Calculations on the etch step (*Si)(*SiF)2SiF + H2O(g) → (*Si)(*SiF)SiF(OH) + *SiHF (H2O breaking the Si-Si chain bond) on Si(110), with one F on each top Si atom (1.25 nm² cell) with RPBE//r²SCAN+rVV10 (remark: r2SCAN+rVV10 missed its lab check on barriers) yield a ΔE‡ relative to the adsorbed reactants of 3.01 eV, a ΔE‡ measured from the separated reactants of 3.03 eV and a reverse activation energy of 2.37 eV.

Calculations on the reaction O-H* + (O)2SiH(NMe2)* → (O)3SiH* + HNMe2 (later ligand exchange; following O-H* + SiH(NMe2)3 → O-SiH(NMe2)2* + HNMe2 and then O-H* + O-SiH(NMe2)2* → (O)2SiH(NMe2)* + HNMe2; the grafted Si is bonded to two O of the surface) on non-crystalline SiO<sub>2</sub> with 4.1 surface OH per nm² (1.45 nm² surface cell) with rev-vdW-DF2//r²SCAN+rVV10 (remark: r2SCAN+rVV10 missed its lab check on barriers; may be largely strain; one patch of a glass that a learned potential made) yield an activation energy barrier (E<sub>a</sub>) of 0.55 eV, a reverse barrier height with respect to the products in their adsorbed state of 0.39 eV and an overall barrier height, largest energy difference between any state and a later, higher one, counting desorption of 1.66 eV.

Calculations on the reaction Ru(dmbd)(CO)3 → Ru(dmbd)(CO)2* + CO (Ru(dmbd)(CO)3 = tricarbonyl(2,3-dimethylbutadiene)ruthenium) on AlN(0001) surface terminated by NH<sub>2</sub> on three quarters of the top Al and by NH<sub>3</sub> on the remaining quarter (1.00 nm² supercell) with HSE06-D3(BJ)//r²SCAN+rVV10 (remark: r2SCAN+rVV10 missed its lab check on barriers; a lower path may exist; the polar slab has an unscreened field; the saddle may be that of another motion) yield a transition-state energy relative to the adsorbed state of 1.87 eV and a transition-state energy referenced to the reactants at infinite separation of 1.19 eV.

Calculations on the reaction SiH4 → SiH3* + H* (opening one of the surface's Si-Ge bonds) on Si<sub>0.5</sub>Ge<sub>0.5</sub>(100)(2×1) at 1 ML Cl coverage (one Cl on each dimer atom) (1.22 nm² supercell) with ωB97M-V//r²SCAN+rVV10 (remark: r2SCAN+rVV10 missed its lab check on barriers; one random arrangement of the alloy) yield a transition-state energy relative to the adsorbed state of 1.94 eV and a transition-state energy referenced to the reactants at infinite separation of 1.79 eV.

With r²SCAN+rVV10, we obtain for the reaction N-H* + SiPh(OMe)3 → N-SiPh(OMe)2* + MeOH (first ligand exchange) on β-Si<sub>3</sub>N<sub>4</sub>(0001) terminated with 6.0 NH<sub>2</sub> and 6.0 NH groups per nm² (1.50 nm² surface cell) (remark: this method missed its lab check on barriers; a higher saddle may lie on the way) a forward reaction barrier from the adsorbed state of 1.08 eV, an apparent barrier referenced to separated reactants of 0.33 eV, a reverse barrier height with respect to the products in their adsorbed state of 0.95 eV and an overall barrier height, largest energy difference between any state and a later, higher one, counting desorption of 1.08 eV.

Calculations on the etch step CCl4(g) → CCl2 (on 1 O) + 2 Cl (each on 1 Ti) (CCl4 breaking its C-Cl bond) on clean rutile TiO<sub>2</sub>(110) surface (1.15 nm² surface cell) with rev-vdW-DF2//r²SCAN+rVV10 (remark: not checked against measurements; sensitive to the slab's thickness; the saddle may be that of another motion) yield an intrinsic barrier from the adsorbed state of 1.08 eV, an energy of the TS referenced to the separated reactants of 0.50 eV, a reverse activation energy of 2.91 eV and a maximum energy climb along the reaction path, from any state to a later one of 1.08 eV.

Calculations on the ligand transfer F* + Hacac → acac* + HF, which hands acac to a top In atom (originally bonded to 6 F) on InF3(01-12) (1.17 nm² cell) with ωB97M-V//r²SCAN+rVV10 (remark: r2SCAN+rVV10 missed its lab check on barriers; the barrier may be largely the molecule's release from another site) yield an intrinsic barrier from the adsorbed state of 0.62 eV, an energy of the TS referenced to the separated reactants of -0.57 eV and an energy barrier of the back reaction from the adsorbed products of 0.19 eV.

With rev-vdW-DF2//r²SCAN+rVV10, we obtain for the reaction Ru(C6H6)(chd) → Ru(chd)* + C6H6* (Ru(C6H6)(chd) = (benzene)(1,3-cyclohexadiene)ruthenium) at a full inhibitor layer of bis(dimethylamino)dimethylsilane (bound by SiMe2(NMe2)2 → SiC4H12N* + C2H6N*; 1.1 per nm²) on pristine (100) surface of TiN (1.78 nm² supercell) (remark: not checked against measurements; an unconfirmed saddle; its electronic state is in doubt) a transition-state energy relative to the adsorbed state of 1.85 eV.

With optB88-vdW//r²SCAN+rVV10, we obtain for the reaction O-H* + SiH4 → O-SiH3* + H2 on non-crystalline Al<sub>2</sub>O<sub>3</sub> with 7.2 surface OH groups per square nanometer (1.11 nm² supercell) (remark: r2SCAN+rVV10 missed its lab check on barriers; a higher saddle may lie on the way; an unconfirmed saddle; includes a surface proton's move; one patch of a glass that a learned potential made; other bonds change too; the slab has a lower form) a transition-state energy relative to the adsorbed state of 0.82 eV.

Calculations on the ligand transfer F* + AlCl(CH3)2 → Cl* + AlF(CH3)2, which hands Cl to a top Hf atom (originally bonded to 5 F and 3 O; already with 1 Cl in place of as many F) on HfO<sub>2</sub>(-111) (monoclinic, fluorinated surface, 18.3 F/nm²) (1.31 nm² surface cell) with rev-vdW-DF2//r²SCAN+rVV10 (remark: r2SCAN+rVV10 missed its lab check on barriers; a lower path may exist; the starting surface has a lower form; the surface is metastable, as it has a lower form) yield an intrinsic barrier from the adsorbed state of 0.81 eV, an energy of the TS referenced to the separated reactants of -0.34 eV and an energy barrier of the back reaction from the adsorbed products of 0.23 eV.

Calculations on the reaction O-H* + PH3 → O-PH2* + H2 on amorphous Si2N2O with 1.7 NH2, 3.4 OH and 3.4 NH per nm² (1.18 nm² cell) with r²SCAN+rVV10 (remark: this method missed its lab check on barriers; its edge-sharing tetrahedra may be unusually reactive; one patch of a glass that a learned potential made; the slab has a lower form) yield a transition-state energy relative to the adsorbed state of 2.69 eV and a transition-state energy referenced to the reactants at infinite separation of 2.35 eV.